First-principles data

O vacancy with added NH near the interface of amorphous Al₂O₃ on β-Ga₂O₃(2̄01), 1.1 Å from interface 1 on the β-Ga₂O₃ side; TASK (remark: one site in one model; shallow levels aren't counted; the passivant doesn't stay bonded at the defect; includes a wider rearrangement of the stack); stable charge with the Fermi level at the VBM of β-Ga₂O₃ 2 e; favored defect charge state with the Fermi level at EC of β-Ga₂O₃ 0.00 e